{"formula": "CsNdO2", "sg": "R-3m", "case": "at 4 GPa", "xc": "DFT-r2SCAN", "remark": "without LO-TO splitting", "highest zone-center phonon frequency [cm-1]": 453}
{"formula": "Zr2VB4", "sg": "Immm", "case": "+2.4% biaxial strain in the (001) plane", "xc": "PET-OMAD-S (machine-learned potential)", "remark": "without LO-TO splitting", "highest zone-center phonon frequency [cm-1]": 898}